formula  method  remark  energy at the penetration transition state, referenced to the free atom [eV]  formation energy of the pass-through transition state, referenced to bulk Hf [eV]  energy change from an adatom on the pristine sheet to the transition state for crossing the sheet [eV]
one Hf atom on suspended single-layer h-BN with a 21.8° tilt GB made of 5-7 rings, N-N bonded  r²SCAN+rVV10  this method missed its lab check; the highest hop lies on one face, not in the crossing  -0.51  6.17  0.35